DFT results

Si2Cl6 adsorbate on the NiSi(111) slab with mixed Ni–Si termination and a pre-existing adlayer of 6.9 CO units per nm², simulation cell of 1.16 nm² in the surface plane / rev-vdW-DF2 (remark: the surface itself rearranges) / longest Cl-Si bond length in the adsorbate 2.07 Å / r(Si–Si) within the adsorbate 2.34 Å
the reaction CH3CH2OH* + Cl* → CH3CH2O* + HCl* on Mo(110) precovered with 8.0 Cl per nm², 1.12 nm² cell / r²SCAN+rVV10//rev-vdW-DF2 (remark: the same calculation in rev-vdW-DF2 missed its lab check on clean surfaces' barriers; the layer rearranges into a higher form than its reference, and a lower one may exist; the barrier may be too high, as the path starts above the reactants' lowest state) / E_TS − E_IS, with the reactants adsorbed separately as the initial state 1.41 eV
am-SiO2 with a surface OH concentration of 4.1 per nm², C atom (in C2H5OSi; bonded to 2 H, O and C) of the adsorbed product of the step O-H* + (O)2Si(OEt)2* → (O)3Si(OEt)* + EtOH (earlier: Si(OEt)4 binds at O-H and loses OEt as EtOH, then the grafted group loses OEt as EtOH to another O-H), adsorbate coverage of 0.69 per nm² / r²SCAN+rVV10 (remark: one small patch, and a learned potential made the glass; the surface is metastable, as it has a lower form; the product may have lower forms) / length of the C–H bond 1.09 Å / length of the C–O bond 1.44 Å / d(C–C) 1.51 Å / vertical offset Δz from the highest non-H atom of the pre-adsorption surface 2.1 Å
the aqueous oxidation of the Ge-Ge bond of GeH(GeH3)(OH)-GeH3 (a cluster model of germanium) by H2SO5, 3 further explicit waters, etchant at 1 mol/L, its parts already together, multistep oxidation / r²SCAN-D4/SMD//B3LYP-D4 (remark: this method missed its lab check; no saddle was found, so a constrained structure stands in for it) / G(TS1) − G(separated reactants) for Ge–O formation at 25 °C 31.0 kJ/mol